DFT results

tetragonal Ca3Al2O6 (calcium aluminum oxide) (I4/mmm), temperature: 600 / HSE06 / lattice thermal conductivity along the c axis at 600 K (BTE, HSE06) 2.54 W/m·K
NaCl-type SrO, temperature: 600 / HSE06 / lattice thermal conductivity along the c axis at 600 K (BTE, HSE06) 5.21 W/m·K
tetragonal Zr3GeO8 (I-42m), temperature: 600 / HSE06 / lattice thermal conductivity along the c axis at 600 K (BTE, HSE06) 1.89 W/m·K